bare m-ZrO2(-111) surface, surface Zr atom (bonded to 6 O, and to N of the adsorbate; 1.4 Å below the adsorbate-free surface's top heavy atom) beside intact adsorbed NF3, surface concentration Γ = 0.75 nm⁻² | HSE06 ΔSCF on r2SCAN+rVV10 geometries (remark: its lab check passed, but had no case like this; at best metastable, as a reacted form is lower; less sure for a transition metal in a compound) | core-level Zr 3d5/2 binding-energy shift (relative to the substrate's own line): 0.06 eV